According to HISS, nitrogen on the oxygen site near the interface of SiO₂ on polar-face GaN (amorphous SiO₂ on GaN(0001) (Ga face), interface no. 1, 1.3 Å from the interface into the SiO₂, nearest neighbours 1 Ga + 1 Si) (remark: one site in one model; a metastable level in HSE06; includes a wider rearrangement of the stack; not converged with the cell's size; the same calculation in HSE06 missed its lab check) has a transition level above valence band of GaN (+3/+2) of 1.93 eV.